Simulation summary

Hf4Ta4Mn7Ru in P-43m by DFT (PBEsol) → magnetic moment per atom 0.1 μ_B/atom